First-principles data

Q: What does PBE+D3 give for trigonal ordered In0.5Ga0.5Sb (P3m1)?
A: The volume is 32.8 Å³/atom.

Q: What does rVV10 give for hexagonal ordered W0.5Mo0.5STe (P-6m2) ((0001) in-plane biaxial strain of +0.8%) (remark: without LO-TO splitting)?
A: The highest zone-center phonon frequency is 402 cm-1.

Q: What does PBE+D3(BJ) give for trigonal Sn3V2S8Se2 (P3m1) ((0001) in-plane biaxial strain of +3%)?
A: The volume is 21.3 Å³/atom.

Q: What does SevenNet-0 (machine-learned potential) give for orthorhombic Ni-Au-Zn compound Ni5AuZn6 (Pmmm) ((100) in-plane biaxial strain of +1%) (remark: doubtful: it relaxed to a cell whose proportions differ from the given one's by over 8%)?
A: The volume is 12.8 Å³/atom.

Q: What does WC give for orthorhombic MnGeS2 (Pmmm)?
A: The net magnetic moment is 0.00 μB/atom.

Task: estimate the r2SCAN meta-GGA result for rhombohedral ordered MnHf0.5Ti0.5O3 (R3) ((0001) in-plane biaxial strain of +1%).
Answer: net magnetic moment 0.00 μB/atom

Task: estimate the PW91 result for FeCo2Pd (P4mm) (+1.2% biaxial strain in the (110) plane).
Answer: density of states within about 0.2 eV of the Fermi level 0.849 states/eV per atom, mean Fermi velocity 3.408 10⁵ m/s, spin polarisation near the Fermi level -63.27 % and largest spin moment on one atom 2.855 μB

Task: estimate the DFT-LDA result for trigonal tantalum niobium phosphide (Ta2NbP3) (P3m1).
Answer: density of states within about 0.4 eV of the Fermi level 0.625 states/eV per atom

Q: What does DFT (PBE) give for monoclinic iridium platinum silicide (IrPt3Si4) (Pm) ((010) in-plane biaxial strain of +2.4%)?
A: The volume is 15.4 Å³/atom.

Q: What does HSE06@PBE give for a sheet of Sb2Te3 (+0.5% biaxial strain in its plane)?
A: The calculated smallest direct gap is 1.222 eV.

Q: What does revPBE give for rutile WO2 (P42/mnm)?
A: The density of states within about 0.2 eV of the Fermi level is 0.248 states/eV per atom.

Task: estimate the r2SCAN meta-GGA result for BaCaF4 (P4/mmm).
Answer: mean electron effective mass 0.66 m_e